Simulation summary

Q: What does rev-vdW-DF2 give for an adsorbed Ni5 cluster on the basal plane of monolayer 1T-HfS₂ (lowest total energy among the structures sampled, no cluster-surface reaction) (remark: the same calculation in r2SCAN+rVV10 missed its lab check; rests on an intact structure that is metastable against reacting with the surface; the program warned about an electronic state)?
A: The binding energy per atom against free atoms (positive if bound) is 4.08 eV.